Computed values

Mo<sub>2</sub>O<sub>8</sub>W in P-3m1, (0001) biaxial strain, ε = +1.5% / rVV10 / computed bandgap 0.00 eV
strontium stannate in Imma, +2.25% shear, axes [010] and [100] / HSE / computed bandgap 3.47 eV [lab value: unstrained SrSnO3 (Pnma): band gap 4.16 eV]
RbTlPdF3Br in Pm / r²SCAN+SOC / computed bandgap 1.61 eV
Al<sub>4</sub>As<sub>4</sub>BiIn in R3m / optB86b-vdW / computed bandgap 0.00 eV
As<sub>3</sub>Be<sub>3</sub>H<sub>3</sub>MgZn<sub>2</sub> in R3 / HSE / computed bandgap 0.00 eV
La<sub>2</sub>Si in Cmcm / HSE / computed bandgap 0.00 eV
ordered SrSe<sub>0.8</sub>Te<sub>0.2</sub> in Immm, uniaxial strain ε = +1.2% along [001] / r²SCAN0 / computed bandgap 3.68 eV
Cu3Sc2AlO6 in C2/m / GGA-PBEsol / computed bandgap 2.12 eV